α-quartz SiO2 (P3221), P on Si's site next to P on Si's site, net spin 1 μB at charge +1 and 0 μB at charge 0 | HISS (remark: one charge is never the lowest (negative U)) | ΔQ in the one-dimensional configuration coordinate diagram (+1/0): 4.77 amu^½ Å | largest shift in atomic position between the relaxed +1 and 0 charge states: 0.68 Å
amorphous oxide of In and Zn in the atomic ratio 5:1, O atom (bonded to 4 In; 2.68 Å from the defect) at interstitial H (charge +1; as a hydroxyl; nearest metals In at 2.6 Å, In at 2.8 Å, In at 2.9 Å, In at 2.9 Å and In at 3.1 Å) | r²SCAN (remark: such values missed their lab check; a learned potential made the glass) | electric quadrupole coupling constant C_Q of the O-17 nucleus: 3.20 MHz | quadrupolar asymmetry parameter η_Q: 0.70
an O vacancy in amorphous In-Ga-Sn oxide (In:Ga:Sn = 1:1:1), Fermi level at the conduction band minimum, against ½O2 | DD-PBE0 (remark: a learned potential made the glass; not checked against measurements; some of its traps are shallow in r2SCAN, and may ionise in a larger cell) | σ(E_f) over sites, q = 0: 0.60 eV
H diffusion along the Σ11 (113)[1-10] symmetric tilt grain boundary in fcc Ir | r²SCAN (remark: this method missed its lab check) | E_m(H_i) along [1-10]: 0.11 eV | E_m(H_i) along [33-2]: 0.57 eV
zinc-blende GaAs (No. 216), Ga–Ga defect pair (Ga(As)–Ga(As)), charge +1, spin 1/2, about Cs symmetry, nucleus: Ga with 3 As at 2.45 to 2.54 Å and 1 Ga at 2.56 Å, 5.14 Å from the atom with the most spin | r2SCAN on HSE06 geometries (remark: the ground state is unsure) | ∫(ρ↑ − ρ↓) dV over the atom's Voronoi cell: -0.008 electrons
the aqueous oxidation of the Al-N bond of Al(OH)2(H2O)-NH2 (a cluster model of AlN) by Br2, 3 further explicit waters, etchant at 1 mol/L, multistep oxidation | LC-ωPBE-D3(BJ)/SMD//B3LYP-D4 (remark: this method missed its lab check; the metal has fewer neighbors than in many solids, so may react far more easily than its film; the metal may hold too few waters; ωB97M-V's barriers on metals are below measured ones) | ΔG‡(25 °C, largest rise from reactants or any earlier minimum): 99.1 kJ mol⁻¹ | log₁₀(k_TST/s⁻¹) per bond (25 °C, [etchant] = 1 M): -4.6
diffusive transport of sulfur along the Cu(111)/TiN(111) coincidence interface (TiN terminated by N), matched at 4:3 surface cells, rotated by 30°, TiN strained by -2.4% and -2.4% | r²SCAN (remark: this method missed its lab check; an idealized interface) | energy of the segregated solute minus that at its most stable site in bulk Cu: -0.12 eV
reactant complex of the gas-phase silylation Co(acac)2 + SiHCl3 → Co(SiCl3)(acac) + Hacac, quartet; Hacac: acetylacetone (enol), acac: acetylacetonate | ωB97X-D3(BJ) | entropy minus the summed entropies of the isolated reactants, all at 1 bar and 298 K: -156.3 J/(mol K) | net charge of the first reactant fragment from Hirshfeld population analysis: 0.00 e | fragment spin population of reactant 1: 2.99
amorphous oxide of In and Ga in the atomic ratio 1:5, O atom (bonded to 3 Ga; 2.55 Å from the defect) at an O vacancy with one H 2.8 Å away (charge -1; as H on metal; the missing O was bonded to 3 Ga; the metals nearest to the vacant site are Ga at 1.5 Å, Ga at 1.7 Å, Ga at 2.2 Å, Ga at 3.2 Å and Ga at 3.3 Å) | r²SCAN (remark: such values missed their lab check; a learned potential made the glass; metals trap two of the electrons, and in HSE06 such forms are almost never as stable as charge +1) | electric quadrupole coupling constant C_Q of the O-17 nucleus: 5.10 MHz | quadrupolar asymmetry parameter η_Q: 0.30
Cl penetration into Ru(0001), 1.7 Cl atoms/nm², from its most stable site on the surface to that 2.15 to 4.3 Å deep | r2SCAN+rVV10 on rescaled rev-vdW-DF2 geometries (remark: not checked against measurements; the saddle leads to a state with a displaced host atom) | zero-point-exclusive overall barrier height: 9.50 eV
dication [TiO(C6H5NO2)(H2O)4]²⁺ in water, distorted octahedral, singlet, ligand bound by 1 carboxyl O, protonated at ring N; ligand, in any protonation state: picolinate | ωB97M-V/SMD//B3LYP-D4 with no outer waters | HOMO eigenvalue: -10.757 eV | lowest unoccupied molecular orbital (LUMO) energy (state may be diffuse): -0.727 eV | Gibbs energy of solvation in a continuum solvent: -834.4 kJ mol⁻¹ | magnitude of the dipole moment with the center of mass as origin: 14.11 D
a free-standing (111) film of 4 cation layers cut from brookite (Pbca) TiO2, indexed on a 9.2 × 5.4 × 5.1 Å cell, with 7 H2O taken up on each face per 74 Å² cell | one-shot HSE06 on r2SCAN+rVV10 orbitals and geometries (remark: not checked against measurements; these methods wrongly put other TiO2 phases below rutile) | energy relative to bulk rutile (P42/mnm) and isolated H2O at 0 K: -138.5 meV per cation | bulk energy difference ΔE (parent crystal minus P42/mnm rutile): -42.7 meV per cation
reaction Zr(N(CH3)2)4(g) + 2/3 Si3H8(g) → ZrSi2(s) + 4 CH3NCH2(g) + 14/3 H2(g) | rev-vdW-DF2 (remark: this method missed its lab check, putting depositions too far uphill) | ΔE_el for the reaction: 4.00 eV | reaction free energy at 200 °C with each gas at 1 bar: -0.92 eV | reaction free energy at 300 °C with each gas at 1 bar: -1.79 eV | reaction free energy at 400 °C with each gas at 1 bar: -2.66 eV
gaseous IrCp(C2H4)2, name: (cyclopentadienyl)bis(ethylene)iridium | G0W0@ωB97X-D3(BJ)//ωB97X-D3(BJ) (remark: not checked against measurements) | IE of occupied level 19, numbered from the top with degenerate levels merged: 19.1 eV | IE of occupied level 20, numbered from the top with degenerate levels merged: 23.0 eV | IE of occupied level 21, numbered from the top with degenerate levels merged: 23.7 eV | IE of occupied level 22, numbered from the top with degenerate levels merged: 27.4 eV
diamond-cubic Ge (Fd-3m), Bi on Ge's site next to C on Ge's site, net spin 1 μB at charge 0 and 0 μB at charge -1 | HISS (remark: such values missed their lab check) | PL band width W(0 K) for hole capture by the -1 state: 0.14 eV
amorphous Al2O3 with 7.2 OH per nm², reaction O-H* + SiH3(NiPr2) → O-SiH3* + HNiPr2 (first ligand exchange), 1.11 nm² cell | RPBE//r2SCAN+rVV10 (remark: r2SCAN+rVV10 missed its lab check on barriers; one patch of a glass that a learned potential made) | activation energy from the adsorbed state: 0.52 eV | saddle-point energy relative to the separated reactants: 0.89 eV | backward barrier from the adsorbed products: 0.68 eV | effective energy barrier including the desorption step (largest climb from any state to any later state): 0.89 eV
w-AlN, Ge–Be defect pair (Ge(Al)–Be(Al)), charge +1, spin 1/2, about C1 symmetry, nucleus: Al with 4 N at 1.87 to 1.90 Å, 1.89 Å from the atom with the most spin | PBEsol on HSE06 geometries | ²⁷Al quadrupolar coupling constant: 4.79 MHz | ∫(ρ↑ − ρ↓) dV over the atom's Voronoi cell: 0.000 electrons
Al interstitial in a-Ta2O5, charge +3, mean over cells | r²SCAN (remark: a learned potential made the glass) | glass strain energy at the top of the migration barrier: 6.00 eV
monoclinic HfO2 (P21/c), C on O's site next to Si on Hf's site, on the O site with 4 Hf neighbours at a mean 2.20 Å, net spin 0 μB at charge +2 and 1 μB at charge +1, in a metastable form at charge +2 | HISS (remark: it has rearranged away from the named sites; one charge is never the lowest (negative U); the host also self-traps holes; such values missed their lab check) | vertical photoluminescence energy for hole capture at charge +1: 1.54 eV | optical ionization energy (vertical) for hole detrapping from charge +2: 4.24 eV
the reaction CH3CH2OH* → CH3CH2O* + H* on Rh(111) precovered with 1.9 (Cp) per nm², 1.57 nm² cell | rev-vdW-DF2 (remark: this method missed its lab check on clean surfaces' barriers; it binds differently on the clean surface; the clean surface's cell may differ in width) | ΔΔE_TS (covered − clean, each vs. gas phase): -0.04 eV
a-Si3N4 surface model with 4.3 NH2 sites and 4.3 NH sites per nm², etch step (*N)3Si(NH2) + HF(g) + H2O(g) → (*N)2SiF(NH2) + *NH + H2O(g) (HF breaking the Si-N back bond, with H2O as the proton's relay), at the Si that starts bonded to N at 1.72, N at 1.75, N at 1.77 and N at 1.77 Å, whose 1.77 Å bond breaks, 1.16 nm² cell | HSE06-D3(BJ)//r2SCAN+rVV10 (remark: r2SCAN+rVV10 missed its lab check on barriers; a higher saddle may lie on the way; a lower path may exist; its edge-sharing tetrahedra may be unusually reactive; one patch of a glass that a learned potential made; one site of one small amorphous model; the surface is metastable, as it has a lower form) | relative TS energy (separated reactants = 0): 0.49 eV
zinc-blende AlAs (F-43m), O on As's site next to Si on Al's site, in its lowest form at each charge | DD-r2SCAN (remark: not checked against measurements) | V_rel (q = 0): -26.4 Å3 | dE_f/dε for biaxial strain in the (001) plane, tension positive, q = 0: 135 meV/% | lowest slope of formation energy vs. tensile strain among defect orientations, uniaxial stress along [110], charge 0: 1 meV/% | rate of change of the formation energy with uniaxial-stress tensile strain along [110], q = 0, highest value over orientations: 132 meV/%
4H-SiC(11-20)/SiO2 interface structure, Si atom (bonded to 2 O at 1.64 to 1.68 Å, 1 C at 1.94 Å and 1 Si at 2.52 Å; 1.5 Å from the defect's centre; 0.9 Å into the amorphous SiO2 from the interface) at an O vacancy (charge 0; 2.2 Å into the amorphous SiO2 from the interface) in a stack | HSE (remark: one small model of the interface) | q_Si (IAO, ground state): 1.15 e
gas-phase protolysis Co(acac)2 + (CH3)3CNH2 → Co((CH3)3CNH)(acac) + Hacac, Hacac: acetylacetone (enol), acac: acetylacetonate | ωB97M-V//ωB97X-D3(BJ) (remark: this method missed its lab check on transition metals' reaction enthalpies) | enthalpy change of the reaction at 298 K: 151.3 kJ mol⁻¹ | Gibbs free energy change for the reaction at 100 °C and 1 bar: 141.0 kJ mol⁻¹ | Gibbs free energy change for the reaction at 200 °C and 1 bar: 138.8 kJ mol⁻¹ | Gibbs free energy change for the reaction at 300 °C and 1 bar: 136.7 kJ mol⁻¹ | Gibbs free energy change for the reaction at 400 °C and 1 bar: 134.6 kJ mol⁻¹
a shorted capacitor of polar (Pca21) Hf0.5Zr0.5O2 (001) between TiN(110) electrodes, 8 cation planes thick, ordered alloy, rock-salt TiN strained to fit the film, abrupt single-domain model, polarization counted from cubic fluorite | LDA on r2SCAN+rVV10 geometries (remark: not checked against measurements) | out-of-plane electric field E_film (negative if opposed to the polarization P): -7.5 MV/cm
Al3O3N in non-crystalline form, reaction Al-O + HCl → Al-Cl + H-O of one molecule with one Al-O bond, at one 1.83 Å bond picked as typical, with the attacked Al bonded to 4 O and 1 N, and the leaving O to 3 Al at angles of 114° and 129° to the bond | r2SCAN+rVV10 (remark: this method missed its lab check on reaction energies; a learned potential made the glass; other bonds change too; the search is unsure in glasses with a metal; the molecule falls apart with no barrier; the attacked bond doesn't fully break) | product-state energy with the free molecule plus empty glass as the zero of energy (negative = more stable): 2.90 eV
hafnon (HfSiO4), vacancy–Si defect pair (V(O)–Si(Hf)), charge -1, spin 1/2, about C1 symmetry, nucleus: Hf with 7 O at 2.06 to 2.32 Å, 3.92 Å from the atom with the most spin | DD-PBE0 on HSE06 geometries | ∫(ρ↑ − ρ↓) dV over the atom's Voronoi cell: 0.011 electrons
non-polar orthorhombic (Pbcn) ZrO2 with S on 6.25% of the anion sites, stress-free, Zr32O60S4 cell | r2SCAN+rVV10 | average QTAIM atomic charge of Zr: 2.66 e | average QTAIM atomic charge of O: -1.34 e | average QTAIM atomic charge of S: -1.18 e
Ni2Al3 (P-3m1), Nb migration by the vacancy mechanism, on Ni's site, paired with a vacancy of Ni | PBEsol on r2SCAN geometries (remark: the same calculation in r2SCAN missed its lab check; may not be converged with the cell's size; an upper bound) | activation energy for diffusion with a frozen-in vacancy concentration: 0.84 eV
wurtzite GaN (No. 186), vacancy–Ge defect pair (V(Ga)–Ge(Ga)), net spin 1 μB at charge -1 and 0 μB at charge -2 | HISS + one-dimensional multiphonon theory with HSE06 coupling (remark: such values missed their lab check badly, and real capture can be far faster) | direct multiphonon electron capture cross-section at 300 K, charge state -1: 4.1e-21 cm²
amorphous In-Ga-Zn-O (In:Ga:Zn = 1:4:1), O atom (bonded to 2 Ga and 1 Zn; 2.70 Å from the defect) at an O vacancy holding one H (charge -1; as H on metal; the missing O was bonded to 2 Ga and 1 Zn; nearest metals Ga at 1.3 Å, Ga at 1.7 Å, Zn at 2.1 Å, Ga at 3.0 Å and Ga at 3.5 Å) | r²SCAN (remark: not checked against measurements; a learned potential made the glass; metals trap two of the electrons, and in HSE06 such forms are almost never as stable as charge +1; without the cell's charged background, about 0.2 eV higher per unit of positive charge; with the core hole its sign may differ) | initial-state O 1s core-level binding energy shift relative to the O average in the defect-free film: 0.35 eV | O 1s binding energy shift in the initial-state approximation, relative to the same atom without the defect: 0.05 eV
gas-phase protolysis Ti(CH3)2Cp2 + N2H4 → Ti(NH2NH)(CH3)Cp2 + CH4 | ωB97X-D3(BJ) | r(Ti–N) for the bond formed in the first product: 1.93 Å | BO_Mayer(Ti–N) of the new bond in product 1: 1.16 | Hirshfeld charge of Ti in the first product: 0.34 e | H–C internuclear separation for the new bond in the second-listed product: 1.10 Å | H–C Mayer bond order in the second product (new bond): 1.00